First-principles data

- Li2TeCl6 [P-31m, no. 162], 2D slab, 3 layers: r²SCAN+D3(BJ) calculated band gap 3.07 eV
- Pb3SSeTe [C2/m, no. 12], point defect F_S, 1 in 6: HSE06 hybrid DFT (remark: doubtful: it includes the strain energy of another functional's geometry) substitution energy -1.62 eV
- Ca2N2S [C2/c, no. 15], (0 1 0) slab, 5.8 Å film: DFT-LDA density of states within about 0.2 eV of the Fermi level 0.559 states/eV per atom
- Hf5Ru4Co [P4/mmm], (101) surface, 6.3 Å film: DFT (PBEsol) work function 3.75 eV
- Zn4HfSn3O12 [P-1]: MACE-MPA-0 (machine-learned potential) bulk modulus 175 GPa
- TaIr7 [Fm-3m], neutral Ta-on-Ir antisite (next to 10 Ir and 2 Ta), 32-atom cell: r2SCAN meta-GGA mean outward shift of the defect site's first shell of neighbours 0.010 Å, largest shift of a host atom 0.103 Å
- SiBiTe3 [R-3, no. 148]: rVV10 formation energy -0.16 eV/atom
- MoIr3O8 (molybdenum iridium oxide) [R-3, no. 148], neutral point defect V_O (next to 3 Ir), 24-atom cell: r2SCAN meta-GGA density of states within about 0.4 eV of the Fermi level 0.327 states/eV per atom
- W2CrPdN (tungsten chromium palladium nitride) [P4/mmm, no. 123]: MACE-MPA-0 (machine-learned potential) volume 13.1 Å³/atom
- Ca3PtNi8 intermetallic [R-3m, no. 166]: SOGGA density of states within about 0.4 eV of the Fermi level 1.108 states/eV per atom, spin polarisation near the Fermi level -28.83 %, largest spin moment on one atom 0.390 μB
- Ca2LaZn2Ga2 intermetallic [R-3m, no. 166], neutral point defect Ga_Zn, 28-atom cell: r2SCAN meta-GGA mean outward shift of the defect site's first shell of neighbours 0.021 Å, largest shift of a host atom 0.050 Å
- ordered Zr0.75Ti0.25O2 [Cmmm, no. 65], (1 0 0) slab, 10.1 Å film: r2SCAN meta-GGA surface energy 1.14 J/m2
- Ti3Nb2Ru6Al intermetallic [Pmm2, no. 25], neutral point defect V_Ti (next to 1 Al, 1 Nb, 8 Ru and 4 Ti), 24-atom cell, from the pure elements: DFT-LDA (remark: doubtful: it includes the strain energy of another functional's geometry) formation energy 3.86 eV
- Mg2LaY2 [Cmcm]: DFT (PBEsol) lowest optical phonon at the zone centre (negative if imaginary) 19.58 cm⁻¹
- w-BN, point defect Cl_N, 4.17% Cl: HSE06 hybrid DFT (remark: doubtful: the cell's symmetry or starting geometry may have kept it from a lower structure) calculated widest gap near the Fermi level 4.632 eV, calculated gap between filled and empty levels 0.028 eV, net spin moment of the cell 2 μB, largest spin moment on one atom 0.203 μB; vs experiment: undoped BN (phase not stated): band gap 6.0 eV (indirect)
- AlB2-type VB2 [P6/mmm, no. 191], point defect Br_B, 1 in 16: HSE06 hybrid DFT substitution energy 10.60 eV
- Ta2WAl intermetallic [P4/mmm, no. 123]: r²SCAN+SOC calculated band gap 0.00 eV
- Cu4BiP10 (copper bismuth phosphide) [R3m, no. 160], neutral point defect V_P (site 2 of 4), 30-atom cell: r2SCAN meta-GGA density of states within about 0.4 eV of the Fermi level 0.209 states/eV per atom
- ordered In0.75Ga0.25As [P3m1, no. 156], (11-20) slab, 8.4 Å film: HISS+SOC electron affinity 3.71 eV
- Pt7PdGe2Si6 [Pm, no. 6], neutral point defect V_Ge (next to 6 Pt and 2 Si), 32-atom cell: DFT (PBEsol) density of states within about 0.4 eV of the Fermi level 0.252 states/eV per atom
- HfTaGaC [P-3m1]: DFT (PBEsol) density of states within about 0.4 eV of the Fermi level 0.311 states/eV per atom
- La3Ga2Ge4 [C2/m], (001) surface, 8.5 Å film: DFT (PBEsol) density of states within about 0.2 eV of the Fermi level 0.485 states/eV per atom
- BaCuSeF [P4/nmm, no. 129], (1 0 0) slab, 4.2 Å film: HSE06 hybrid DFT mean distance to the nearest neighbour 2.490 Å, distance between the film's outermost nuclei 3.007 Å, shortest distance between two atoms 2.448 Å
- Cd4Zn3S7 (cadmium zinc sulfide) [Imm2, no. 44], point defect P_S (site 4 of 7), 1 in 14: DFT (PBEsol) substitution energy 2.29 eV